## interfacial H at coincident Ru(0001)/TaN(0001) (WC type, Ta-terminated), one solute atom per 1.01 nm², matched at 16:13 surface cells, rotated by 13.9°, TaN strained by 2.2% and 2.2%
r2SCAN meta-GGA results
remark: this method missed its lab check; an idealized interface, with no sites tried inside the TaN; the host has moments that may be an artifact; the conductor would break within itself first
Rice-Wang change in cleavage work per impurity atom (negative when embrittling), impurity left on the Ru side of the cleaved interface: -0.41 eV
change in the Griffith work of interfacial separation due to the solute (solute on the Ru fracture surface): -0.06 J/m2

## Ag segregated at the Σ3 (112)[1-10] symmetric tilt grain boundary in fcc Cu, one solute atom per 0.63 nm²
GGA-PBEsol results
remark: only its sign in r2SCAN was checked against measurements
free-surface minus interface segregation energy per solute atom (Rice-Wang, negative = embrittling), with the solute at its as-cleaved surface site: -0.17 eV

## P segregant at the N-terminated Ru(0001)/TiN(111) coincidence interface, one solute atom per 1.01 nm², matched at 16:13 surface cells, rotated by 13.9°, TiN strained by 0.3% and 0.3%
GGA-PBEsol results
remark: the same calculation in r2SCAN missed its lab check; an idealized interface, with no sites tried inside the TiN
solute-induced change in the work of separation per solute atom in the Rice-Wang model, solute on the TiN side after fracture (negative = embrittling): -1.99 eV

## Co-for-Cu substitution at the (112)[1-10] symmetric tilt grain boundary in the θ phase CuAl2, one solute atom per 0.83 nm²
GGA-PBEsol results
remark: not checked against measurements; the fracture surfaces are metastable
free-surface minus interface segregation energy per solute atom (Rice-Wang, negative = embrittling), with the most stable site on either fracture surface: 0.55 eV

## chlorine impurity at the CSL Σ5 (210)[001] symmetric tilt boundary in fcc iridium, one solute atom per 0.83 nm²
GGA-PBEsol results
remark: only its sign in r2SCAN was checked against measurements; the fracture surfaces are metastable
free-surface minus interface segregation energy per solute atom (Rice-Wang, negative = embrittling), with the most stable site on either fracture surface: -5.19 eV

## S substituting for Al at the metastable form of the coincidence interface of Al3Sc(111) with N-terminated wurtzite AlN(000-1), one solute atom per 1.16 nm², matched at 4:13 surface cells, rotated by 13.9°, AlN strained by 3.2% and 3.2%
RPBE results
remark: the same calculation in r2SCAN missed its lab check; an idealized interface, with no sites tried inside the AlN; the clean interface may be only metastable; the fracture surfaces are metastable; the conductor would break within itself first
solute-induced change in the work of separation per solute atom in the Rice-Wang model, solute on the Al3Sc side after fracture (negative = embrittling): -1.25 eV

## hcp Ru (20-21)[1-210] symmetric tilt grain boundary containing W, one solute atom per 0.72 nm²
r2SCAN meta-GGA results
remark: only its sign was checked against measurements; the host has moments that may be an artifact
free-surface minus interface segregation energy per solute atom (Rice-Wang, negative = embrittling), with the most stable site on either fracture surface: -0.20 eV
areal change in separation energy caused by the solute, for the most favorable site on either fracture surface: -0.04 J/m2

## Ti at the Cu/TiN coincidence phase boundary with (111) planes facing each other and N-terminated TiN, one solute atom per 0.66 nm², matched at 4:3 surface cells, rotated by 30°, TiN strained by -2.4% and -2.4%
RPBE results
remark: the same calculation in r2SCAN missed its lab check; an idealized interface, with no sites tried inside the TiN; the two sides sheared, so it depends on the coverage
Rice-Wang change in cleavage work per impurity atom (negative when embrittling), impurity left on the Cu side of the cleaved interface: 2.71 eV

## interstitial C at the (110) twin boundary in MnP-type NiSi, one solute atom per 0.68 nm²
GGA-PBEsol results
remark: not checked against measurements; the fracture surfaces are metastable
free-surface minus interface segregation energy per solute atom (Rice-Wang, negative = embrittling), with the solute at its as-cleaved surface site: -0.33 eV

## sulfur impurity at the CSL Σ5 (310)[001] symmetric tilt boundary in fcc rhodium, one solute atom per 0.91 nm²
r2SCAN meta-GGA results
remark: only its sign was checked against measurements
free-surface minus interface segregation energy per solute atom (Rice-Wang, negative = embrittling), with the most stable site on either fracture surface: -2.19 eV
areal change in separation energy caused by the solute, for the most favorable site on either fracture surface: -0.38 J/m2

## Co at the coincidence-site interface formed by Ru(0001) and low (α) quartz SiO2(0001) with O termination, one solute atom per 0.82 nm², matched at 13:4 surface cells, rotated by 13.9°, SiO2 strained by -0.9% and -0.9%
GGA-PBEsol results
remark: the same calculation in r2SCAN missed its lab check; an idealized interface, with no sites tried inside the SiO2; the fracture surfaces are metastable; the bare oxygen-rich face may have a lower form
Rice-Wang change in cleavage work per impurity atom (negative when embrittling), impurity left on the Ru side of the cleaved interface: 0.23 eV

## N in an interstitial site at the Al3Sc(111)–Ru(0001) coincidence boundary, one solute atom per 0.87 nm², matched at 3:13 surface cells, rotated by 16.1°, Ru strained by 2.7% and 2.7%
GGA-PBEsol results
remark: the same calculation in r2SCAN missed its lab check; an idealized interface, with no sites tried inside the Ru; the conductor would break within itself first
solute-induced change in the work of separation per solute atom in the Rice-Wang model, solute on the Al3Sc side after fracture (negative = embrittling): -0.04 eV

## Ge at the Σ3 (111)[1-10] symmetric tilt grain boundary in bcc Mo, one solute atom per 0.69 nm²
r2SCAN meta-GGA results
remark: only its sign was checked against measurements
free-surface minus interface segregation energy per solute atom (Rice-Wang, negative = embrittling), with the solute at its as-cleaved surface site: -0.09 eV
Δ(2γ_int), solute left at its as-cleaved site: -0.02 J/m2

## interstitial N at the coincidence interface of Al-terminated θ-CuAl2(001) with TiN(001), one solute atom per 0.72 nm², matched at 1:4 surface cells, rotated by 0°, TiN strained by 0.3% and 0.3%
r2SCAN meta-GGA results
remark: this method missed its lab check; an idealized interface, with no sites tried inside the TiN
solute-induced change in the work of separation per solute atom in the Rice-Wang model, solute on the CuAl2 side after fracture (negative = embrittling): -0.11 eV
change in work of separation per unit area, solute on the CuAl2 fracture surface: -0.02 J/m2

## Cu substituting for Al at the metastable form of the coincidence interface of RuAl(110) with O-terminated α-quartz SiO2(0001), one solute atom per 1.26 nm², matched at 10:6 surface cells, rotated by 0°, SiO2 strained by 1.1% and -1%
r2SCAN meta-GGA results
remark: this method missed its lab check; an idealized interface, with no sites tried inside the SiO2; the partner has distorted; the clean interface may be only metastable; may not be fully relaxed; the host has moments that may be an artifact; the interface was relaxed in a higher electronic state; the conductor would break within itself first; the fracture surfaces are metastable; the bare oxygen-rich face may have a lower form
solute-induced change in the work of separation per solute atom in the Rice-Wang model, solute on the RuAl side after fracture (negative = embrittling): -0.43 eV
change in work of separation per unit area, solute on the RuAl fracture surface: -0.05 J/m2

## Ti-for-Si substitution at the (114)[1-10] symmetric tilt grain boundary in WSi2 with the C11b structure, one solute atom per 0.82 nm²
GGA-PBEsol results
remark: not checked against measurements
free-surface minus interface segregation energy per solute atom (Rice-Wang, negative = embrittling), with the most stable site on either fracture surface: -0.27 eV